Y2CoRu3 (R-3m, No. 166)
functional: r²SCAN
largest atomic moment: 1.59 μB
magnetisation: 0.09 T
size of the spin polarisation at Fermi level: 29 %
lead of parallel spins over the best other order: 29 meV per magnetic atom